gas-phase oxidative addition Ru(PhEt) + HI → RuH(PhEt)I, PhEt: ethylbenzene; ωB97X-D3(BJ); Hirshfeld charge on the Ru in the product 0.28 e
gas-phase reaction Ru(C6H6) + Si(OH)3(Si(OH)3) → Ru(Si(OH)3)2(C6H6), second reactant: a molecular model of an oxygen vacancy, which is an Si-Si bond; surface modeled: silica; ωB97X-D3(BJ) (remark: the new group bends back onto the metal, which a surface may not allow); Hirshfeld charge on the Ru in the product 0.17 e
gas-phase oxidative addition Ru(PhEt) + Si2H6 → Ru(PhEt)(SiH3)2, PhEt: ethylbenzene; ωB97X-D3(BJ) (remark: a species has a lower, rearranged form; the bond is only partly broken in the product; a species is a high-lying triplet, not what would really form); Hirshfeld charge on the Ru in the product 0.17 e
the gas-phase reaction RuO4 + B(OH)(OSiH3)2 → RuO3(OB(OSiH3)2)(OH), second reactant: a molecular model of boron's hydroxyl; surface modeled: silica; ωB97X-D3(BJ) (remark: a species has a lower, rearranged form); Hirshfeld charge on the Ru in the product 1.07 e
oxidative addition Ru(CO)4(g) + NH3(g) → RuH(NH2)(CO)4(g); ωB97X-D3(BJ); Hirshfeld charge on the Ru in the product 0.27 e
the gas-phase oxidative addition Ru(Me-amd)2(CO) + HCl → RuH(Me-amd)2Cl(CO), Me-amd: N,N'-dimethylacetamidinate; ωB97X-D3(BJ) (remark: a species has a lower, rearranged form); Hirshfeld charge on the Ru in the product 0.49 e
gas-phase oxidative addition Ru(cod)(CO)2 + SiH4 → RuH(SiH3)(cod)(CO)2, cod: 1,5-cyclooctadiene; ωB97X-D3(BJ) (remark: the path may end in a higher isomer of the product); Hirshfeld charge on the Ru in the product 0.25 e
the gas-phase addition RuOF4 + HCl → Ru(OH)ClF4; ωB97X-D3(BJ) (remark: spin-contaminated); Hirshfeld charge on the Ru in the product 0.88 e
the gas-phase reaction Ru(C2H5)Cp(CO)2 + cyclo[OSiH2OSiH2OSiH2] → Ru(OSiH2OSiH2OSiH2CH2CH3)Cp(CO)2, second reactant: a molecular model of a siloxane ring of three Si; surface modeled: silica; ωB97X-D3(BJ); Hirshfeld charge on the Ru in the product 0.40 e; Hirshfeld charge on the Si at the reaction site in the product 0.40 e
the gas-phase oxidative addition Ru(CO)3 + SiH4 → RuH(SiH3)(CO)3; ωB97X-D3(BJ); Hirshfeld charge on the Ru in the product 0.18 e
bimolecular gas-phase insertion step SiH2 + RuOF4 → RuO(SiH2F)F3; ωB97X-D3(BJ) (remark: a species has a lower, rearranged form); Hirshfeld charge on the Ru in the product 0.77 e; Hirshfeld charge on the Si in the product 0.40 e
gas-phase reaction Ru(C2H5)Cp(CO) + Si(OH)3(Si(OH)3) → Ru(Si(OH)3)2(C2H5)Cp(CO), second reactant: a molecular model of an oxygen vacancy, which is an Si-Si bond; surface modeled: silica; ωB97X-D3(BJ); Hirshfeld charge on the Ru in the product 0.26 e